First-principles data

Crystal & Space group & Theory & net spin moment [Bohr magnetons per atom] \\
\hline
YCuTeS & #62 & r2SCAN+D4 & 0.0 \\